formula & symmetry & case & method & remark & result \\
\hline
Ti4TaN4 & I4/m & (310) surface & DFT (r2SCAN) & on (310), next to Ta and Ti & energy of H2's fragments side by side in r2SCAN -1.41 eV \\
wurtzite magnesium telluride & - & (10$\bar{1}$0) slab & r²SCAN+rVV10 & - & ionization energy 6.08 eV \\